First-principles data

Compound, Symmetry, Method, Formation energy per atom [eV/atom], lab value
Ag2Lu5Na3O10, R-3m, r²SCAN, -2.81, -
BaW4B4, I-42m, r²SCAN, -0.08, -
Ti3NbO6, R3, r²SCAN, -2.96, -
α-OPb, -, optB86b-vdW, -1.19, "formation enthalpy = -217.3 kJ/mol (litharge, 298 K)"
AlMnO6Sm2, P21/c, r²SCAN+U, -3.33, -
Al7Ga9O24, Pm, r²SCAN, -2.62, -
PPt14Te13, R3, r²SCAN, -0.37, -
Ga15PbSb15Sn, R3m, r²SCAN+rVV10, -0.17, -